Calculated properties

| Compound | Symmetry | System | Functional | Remark | Result |
|---|---|---|---|---|---|
| amorphous mixed oxide of indium, gallium and zinc in the atomic proportions 2:1:3 | - | O atom (bonded to 2 In and 2 Zn; 2.54 Å from the defect) at two interstitial H from a split H2 (charge 0; as one H on metal and a hydroxyl; the metals nearest to either H are Zn at 1.7 Å, Zn at 1.8 Å, Zn at 2.2 Å, In at 2.6 Å and In at 2.8 Å) | LAK on r2SCAN geometries | such values missed their lab check; a learned potential made the glass | C_Q(¹⁷O) 1.89 MHz |
| θ-Al2O3 | C2/m | Si on Al's site next to Si on Al's site, in its lowest form at each charge | hybrid DFT (HSE06) | not checked against measurements | defect relaxation volume for q = 0 -1.8 Å^3; strain derivative of the formation energy in charge state 0 under tensile biaxial strain in the (001) plane 85 meV/%; formation energy change per unit tensile strain under [100] uniaxial stress, defect charge 0 -78 meV/% |
| amorphous AlN | - | reaction Al-N + CH3OH → Al-OCH3 + H-N of one molecule with one Al-N bond, at one 1.89 Å bond picked as typical, with the attacked Al bonded to 4 N, and the leaving N to 4 Al at angles of 100°, 121° and 122° to the bond | r2SCAN on r2SCAN+rVV10 geometries | the same calculation in r2SCAN+rVV10 missed its lab check on reaction energies; a learned potential made the glass; other bonds change too; the search is unsure in glasses with a metal; the molecule falls apart with no barrier; the attacked bond doesn't fully break | reaction energy ΔE referenced to the isolated molecule and the bare glass, negative if favorable 5.64 eV |
| ethylenediamine-assisted hydrolysis of the Si–C bond in the low-k organosilicate cluster model Si(OSiH3)(OH)2–CH3 in aqueous solution | - | 3 further explicit waters, etchant at 1 mol/L, associative path | ωB97M-V/C-PCM//B3LYP-D4 | this method missed its lab check | G_rel of the reactant complex (RC) at 25 °C, with the infinitely separated reactants set to zero 7.7 kJ/mol; G(TS1) − G(separated reactants) for Si–O bond formation with H transfer at 25 °C 64.2 kJ/mol; free energy of the adduct intermediate relative to the isolated reactants at 25 °C 50.6 kJ/mol; Gibbs free energy change ΔG on going from the separated reactants to the second TS (Si–C scission and hydrogen transfer) at 25 °C 148.0 kJ/mol; ΔG of the product complex vs. separated reactants (25 °C) -79.8 kJ/mol |
| reaction AlH2(MeCp)* → AlH2* + (MeCp)* on Al-terminated D023-ZrAl3(110) | - | - | RPBE//rev-vdW-DF2 | this method puts whole depositions too far uphill | energy change of the surface reaction, each species adsorbed on its own 0.33 eV |
| O vacancy near the amorphous SiO2/β-Ga2O3(-201) interface | - | 1.0 Å into the β-Ga2O3 from interface 1, at a site bonded to 3 Ga + 1 Si | hybrid DFT (HSE06) | one site in one model; not converged with the cell's size; this method missed its lab check | charge transition level (CTL) +2/0 with the β-Ga2O3 VBM set to zero 3.67 eV; transition level below conduction band of β-Ga2O3 (+2/0) 0.52 eV; defect level (+2/0) above EV of a-SiO2 4.53 eV; EC − Et (+2/0, a-SiO2) 2.95 eV |
| V_O defect in the interface region of Si2N2O on Si(001) | - | 4.0 Å into the amorphous Si2N2O from interface 1, at a site bonded to 2 Si | hybrid DFT (HSE06) | one site in one model | net spin polarization N↑ − N↓ in charge state +2 0.00 Bohr magnetons; shortest Si···Si separation across the vacancy, charge state +2 4.62 angstrom |
| Ni(iPr-dad)2 adsorbed on Al-terminated NiAl(100) | - | iPr-dad: 1,4-diisopropyl-1,4-diazabutadiene | rev-vdW-DF2 | this method missed its lab check | Ead (negative = bound) -2.64 eV; formation energy taking Ni(s), CH4(g), NH3(g) and H2(g) as the reference states 13.11 eV |
| HCOOH* dissociation to COOH* + H* on Cl/Ir(111) with 7.8 Cl atoms/nm² | - | 1.03 nm² cell | r2SCAN+rVV10//rev-vdW-DF2 | the same calculation in rev-vdW-DF2 missed its lab check on clean surfaces' barriers; the layer rearranges into a higher form than its reference, and a lower one may exist; the search may have missed a lower arrangement of the layer; it binds differently on the clean surface | ΔETS relative to the clean surface (gas-phase reference for both) 0.44 eV |
| aqueous cleavage of the Si-Si bond of SiH(NH2)2-SiH3 (a cluster model of silicon-rich nitride) by F⁻ | - | 3 further explicit waters, etchant at 1 mol/L, associative path | DLPNO-CCSD(T)/CBS//B3LYP-D4 plus ωB97M-V/SMD solvation | this method missed its lab check; the change with temperature is unreliable | log₁₀(k_TST/s⁻¹) per bond (80 °C, [etchant] = 1 M) 1.5 |
| otherwise bare GaAs(110) surface under +1.5% biaxial strain | - | reaction H* + H* → H2(g) (recombinative desorption) at two bonded surface atoms (Ga-H and As-H), 1.39 nm² cell | rev-vdW-DF2//r2SCAN+rVV10 | not checked against measurements | reaction energy to the separated products 0.02 eV; reaction energy, final state = products on the surface before desorption -0.03 eV; E_des (product) 0.05 eV |
| ferroelectric TaLiO3 | - | substitutional beryllium impurity at the lithium site (Be_{Li}), with the pure elements as reservoirs | hybrid DFT (HSE06) | a lower state may be missing; not checked against measurements | formation energy with the Fermi level at midgap -0.45 eV; most stable charge state with the Fermi level at midgap 1 e; defect formation energy at the valence band maximum (q = +1) -3.16 eV |
| a CuInP2S6-type monolayer of CuSbP2S6 | - | in a form with the mobile ion in the middle plane, moved towards the other metal, on the polar form's lattice | DFT (r2SCAN) | not checked against measurements | E − E_polar 194.36 meV per 10-atom cell |
| ZrHfO4 | Pc, no. 7 | aluminum–nitrogen defect pair (Al_{Hf}–N_{O}), polar orthorhombic phase, Hf and Zr in alternate (001) planes, charge -1, spin 1/2, on the O site with 2 Hf and 1 Zr at a mean 2.11 Å, about C1 symmetry, nucleus: O with 1 Hf at 2.02 Å and 2 Zr at 2.02 to 2.12 Å, 2.9 Å from the atom with the most spin | hybrid DFT (HSE06) | this charge is never the stable one | local p-channel spin population (PAW-sphere projection) 0.012 electrons |
| V_Si near the fully strained Si0.75Ge0.25/Si(001) heterointerface | - | 3.4 Å into the Si0.75Ge0.25 from interface 1 | hybrid DFT (HSE06) | one site in one model; one charge is only metastable; this method missed its lab check | +2/+1 CTL relative to the Si0.75Ge0.25 VBM -0.25 eV |
| t-Hf0.5Zr0.5O2 (101) slab in vacuum (P42/nmc, 6 cation layers) | - | indexed on a 3.6 × 3.6 × 5.2 Å cell, Hf and Zr in alternate planes, with 2 H2O taken up on each face, doped with 1 Sr for Hf and 1 O vacancy per 45 Å² cell, dopants in the outermost cation layer at the face with the higher vacuum level before doping | PBEsol on r2SCAN+rVV10 geometries | the same calculation in r2SCAN+rVV10 missed its lab check | segregation energy from the film center, negative if favorable -1.202 eV per Sr |